DFT results

| crystal | symmetry | functional | result |
|---|---|---|---|
| Al24ZnCa15O52 | R3m, no. 160 | r2SCAN | formation enthalpy -3.24 eV/atom |
| In2ZnGeN4 (210) surface | Pmn21, no. 31 | r2SCAN | E_surf 1.53 J/m^2 |